Calculated properties

| Formula | Space group | Case | Method | Magnetization M [μB per atom] |
|---|---|---|---|---|
| Ni3Fe2V | P4/mmm | +0.8% biaxial strain parallel to (001) | r²SCAN | 1.17 |
| D019 InNi3 | - | -2.4% strain applied along the [0001] axis | HSE06 | 0.42 |
| Pt4Fe5 | I4/mmm | FM spin arrangement | PBEsol+SOC | 1.65 |
| Ti3TaCo4Si4 | Pmm2 | on the lattice of Ti3TaCo4Al4 | r²SCAN | 0.46 |